formula & symmetry & case & functional & remark & result & experiment \\
\hline
disodium selenide & No. 164 & - & r²SCAN & - & calculated density 2.367 g cm⁻³; average nearest-neighbor distance 2.849 Å; unit-cell parameter a 4.596 Å; average distance from the Na site to its 6 nearest neighbors 3.108 Å & Na2Se (Fm-3m): density 2.625 g/cm³ (283 K) \\
N2 Y3 & No. 12 & - & rMS-RPBEl & - & DOS near E$_{F}$ (about ±0.4 eV) 0.344 states/eV per atom & - \\
ordered Zn$_{0.5}$Hg$_{0.5}$Te & No. 156 & - & GGA-PBEsol & - & mean atomic volume 31.2 Å³ per atom & - \\
Mg1 Na2 Se4 Sn1 & No. 82 & - & r²SCAN+D3(BJ)-ATM & - & hole effective mass (harmonic mean over directions) 0.630 m_0 & - \\
Al1 B2 Ga1 Sb4 & No. 25 & - & GGA-PBEsol & - & mean atomic volume 23.0 Å³ per atom & - \\
Ag1 F6 Ge1 Tl1 & No. 149 & - & r²SCAN & - & lowest Γ-point phonon frequency excluding acoustic modes (imaginary reported as negative) -25.31 cm^-1 & - \\
As3 Ga5 In1 P3 & No. 156 & - & HSE & - & calculated VBM–CBM gap 1.12 eV & - \\
Bi2 Ca1 Hf1 O6 & No. 146 & - & r²SCAN & - & mean atomic volume 15.0 Å³ per atom & - \\
CdZrF6 & Fm-3m & - & optB88-vdW & - & mean atomic volume 19.5 Å³ per atom & - \\
La2Pd2PAsO2 & P4mm & - & AM05 & - & DOS near E$_{F}$ (about ±0.2 eV) 0.387 states/eV per atom & - \\
Pb2 Se6 Te1 & No. 12 & - & r²SCAN+rVV10 & - & calculated density 6.774 g cm⁻³; average nearest-neighbor distance 2.706 Å; unit-cell parameter a 13.79 Å; b-axis lattice constant 4.018 Å; length of lattice vector c 8.987 Å; lattice parameter β (conventional cell) 90.08 degrees & - \\
Au3NbSe2STe & Cm & - & LDA & - & hole effective mass (harmonic mean over directions) 0.414 m_0; enthalpy of mixing ΔH$_{mix}$ from the R3m end members Au$_{3}$NbSe$_{3}$Te and Au$_{3}$NbS$_{3}$Te -3.999 meV per atom & - \\
Bi1 Br6 Cs1 Na2 & No. 146 & +1.2% (0001) biaxial strain & WC & - & calculated direct band gap 3.556 eV & - \\
Si2 Ta1 Ti1 & No. 71 & - & RPA@r²SCAN & doubtful: it includes the strain energy of another functional's geometry & heat of formation -0.34 eV per atom & - \\
Ag1 Au3 In2 Pd6 & No. 8 & - & r²SCAN & - & heat of formation -0.37 eV per atom & - \\
Rh2Co3Ni & C2/m & +2% uniaxial strain along [001] & r²SCAN & - & DOS near E$_{F}$ (about ±0.2 eV) 0.844 states/eV per atom; spin polarisation of the electronic states near the Fermi level -58.29 %; largest local magnetic moment (spin contribution) 2.092 μ_B; strain energy 2.628 meV per atom; σ (uniaxial, tension positive) 3.663 GPa & - \\
MgHgGe2As4 & I-4 & +2.4% uniaxial strain along [001] & BEEF-vdW & - & mean atomic volume 26.7 Å³ per atom & - \\
C1 N2 Nb3 Ta3 & No. 156 & - & r²SCAN & - & mean atomic volume 13.7 Å³ per atom & - \\
Cd1 Hg3 S1 Te4 Zn1 & No. 8 & - & r²SCAN & - & heat of formation -0.35 eV per atom & - \\
Ta1 V5 & No. 65 & - & TPSS & - & DOS near E$_{F}$ (about ±0.2 eV) 1.652 states/eV per atom & - \\
Pd2 Sb2 Y1 Zr1 & No. 164 & - & GGA-PBEsol & - & bulk modulus 103 GPa & - \\
Bi2 O1 S2 & No. 129 & +3% (110) biaxial strain & r²SCAN+D3(BJ) & - & mean atomic volume 22.7 Å³ per atom & - \\
In4N2PSb & P3m1 & on the lattice of In4N2PAs & r²SCAN & - & lowest Γ-point phonon frequency excluding acoustic modes (imaginary reported as negative) 16.45 cm^-1 & - \\
W3VSi2C6 & P3m1 & at 10 GPa & r²SCAN & - & mean atomic volume 11.3 Å³ per atom & - \\
Ge2 Mg2 P1 Sb3 & No. 5 & - & GGA-PBEsol & - & heat of formation -0.09 eV per atom & - \\
MoPt & Pmma & - & LDA & - & mean atomic volume 14.7 Å³ per atom & - \\
C3 Nb1 Si1 W1 & No. 156 & -1.6% (10$\bar{1}$0) biaxial strain & PET-OMat-S (machine-learned potential) & - & strain energy 6.839 meV per atom; average in-plane stress (tensile positive) -5.506 GPa & - \\
BaMnGa2Ge & P4/mmm & +1.2% biaxial strain in the (100) plane & r²SCAN & - & lowest Γ-point phonon frequency excluding acoustic modes (imaginary reported as negative) 99.13 cm^-1 & - \\
Na2 S2 Sr1 & No. 164 & lattice parameters set to Na$_{2}$BaS$_{2}$ values & mTASK & - & calculated direct band gap 6.244 eV & - \\
Bi2 S3 Sb2 Se3 & No. 160 & - & TM & doubtful: it includes the strain energy of another functional's geometry & heat of formation -0.33 eV per atom & - \\
ordered Sc$_{0.8}$In$_{0.2}$N & No. 71 & - & HISS & - & calculated VBM–CBM gap 2.26 eV & - \\
Sc1 Zn2 Zr1 & No. 123 & - & HSE & - & Debye temperature Θ$_{D}$ from the average sound velocity 362.3 K & - \\